1. Ho2Rh3In (R-3m): r2SCAN mean energy of a set of vacancies 1.27 eV
2. orthorhombic NiPrGe (Pnma): r2SCAN mean energy of a set of vacancies 1.44 eV
3. LiSr2Ge3 (Fmmm): r2SCAN mean energy of a set of vacancies 1.28 eV
4. ZrNbSi (Pnma): r2SCAN mean energy of a set of vacancies 3.31 eV